PBE+D3(BJ) predicts that a 2D sheet of trigonal ordered In0.5Ga0.5O in P3m1, trigonal (3 layers) (remark: doubtful) has a work function φ of 4.49 eV.
DFT (PBEsol) predicts that the (110) surface of beta-LiAl in Fd-3m (11.2 Å film) has a work function φ of 4.08 eV.
DFT (LDA) predicts that trigonal Si3CSn2 in P3m1, trigonal has a DOS within ~0.4 eV of E_F of 0.149 states/eV per atom.
PET-MAD-S 1.6 (machine-learned potential) predicts that monoclinic Ge3Sb2Se2STe3 in Cm, monoclinic has a volume per atom of 29.1 Å³/atom.
DFT (r2SCAN) predicts that a (11-20)-oriented surface of trigonal ordered Ga0.25Al0.75As in P-3m1, trigonal (7.5 Å film) (remark: doubtful: it includes the strain energy of another functional's geometry) has an E_surf of 0.36 J m⁻².
PBE+D3(BJ) gives a (11-20)-oriented surface of hexagonal MgBC in P-6m2, hexagonal (5.7 Å film) a DOS within ~0.2 eV of E_F of 0.270 states/eV per atom.
DFT (PBE) gives a (0 1 0)-oriented surface of monoclinic ordered Sn0.5Ge0.5O2 in P21/c, monoclinic (9.4 Å film) an EA of 6.48 eV.
DFT (r2SCAN) predicts that a (1 1 0)-oriented surface of orthorhombic LiGe2N3 in Cmc21, orthorhombic (14.3 Å film) has an EA of 2.91 eV.
DFT (r2SCAN) gives the (0001) surface of LuAl3 in P63/mmc (9.2 Å film) an average nearest-neighbour interatomic distance of 2.821 angstrom, a height difference between the highest and lowest nuclei in the film of 6.984 angstrom and a shortest interatomic distance d_min of 2.712 angstrom.
PBEsol+D3 predicts that the (11-20) surface of Ga3P2As in P3m1 (7.8 Å film) has an EA of 4.19 eV.
DFT (r2SCAN) gives Te-site As (next to 4 Hg) in trigonal CdHg2Te3 in P3m1, trigonal (1 in 12) a substitutional energy of 1.02 eV.
DFT (PBE) predicts that a (0 1 0)-oriented surface of monoclinic ordered Hf0.5Zr0.5O2 in P21/m, monoclinic (3.6 Å film) has a VBM depth below vacuum of 6.21 eV.
DFT (r2SCAN) predicts that a (10-10)-oriented surface of trigonal ordered Sn0.5Si1.5Ge3Pb in P31m, trigonal (12.4 Å film) has an E_surf of 0.64 J m⁻².
Measurements on SiO2 (amorphous) find an ionisation energy of 9.4 eV. PBEsol+D3(BJ) gives the (100) surface of stishovite (SiO2) in P42/mnm (10.5 Å film) a VBM depth below vacuum of 8.60 eV.
PBE+D3(BJ) predicts that orthorhombic strontium disilicide (SrSi2) in Fddd, orthorhombic (remark: doubtful) has a DOS within ~0.4 eV of E_F of 0.295 states/eV per atom.
MACE-MPA-0 (machine-learned potential) predicts that Cu6In3AlGa2O12 in P-31m has a volume per atom of 12.7 Å³/atom.
AM05 gives a (1 1 0)-oriented surface of body-centered cubic gold (11.7 Å film) a DOS within ~0.2 eV of E_F of 0.316 states/eV per atom.
DFT (r2SCAN) predicts that a (0001)-oriented surface of A-type yttrium sesquioxide in P-3m1, trigonal (5.9 Å film) has a VBM depth below vacuum of 6.67 eV.
PET-MAD-S 1.6+D3(BJ) (machine-learned potential) gives rhombohedral ordered In0.5Ga0.5S in R3m, rhombohedral a heat of formation of -0.77 eV/atom.
DFT (PBE) predicts that a neutral Ga-site vacancy (next to 6 O) in rhombohedral Ga3NO3 in R-3m, rhombohedral (28-atom cell, from the pure elements) has a formation energy of 7.15 eV.
revPBE predicts that a (11-20)-oriented surface of trigonal CuFeOSe in P3m1, trigonal (7.0 Å film) (remark: not the ground state; doubtful) has a DOS within ~0.2 eV of E_F of 0.454 states/eV per atom and a spin polarization near the Fermi level of 17.32 %.
DFT (PBE) gives cubic ordered Si0.875Ge0.125 in P-43m, cubic a polycrystalline transverse sound velocity of 4.763 km s⁻¹ and a θ_D from the mean sound velocity of 570.1 K.
In the lab, Ti (P63/mmc) shows a mean surface energy of 1.7 J/m². CHGNet 0.3.0 (machine-learned potential) gives the (10-10) surface of alpha-Ti in P63/mmc (20.1 Å film) an E_surf of 0.68 J m⁻².
LAK gives neutral O at an interstitial site in NaCl-type tin monophosphide (32-atom cell) a DOS within ~0.4 eV of E_F of 0.304 states/eV per atom.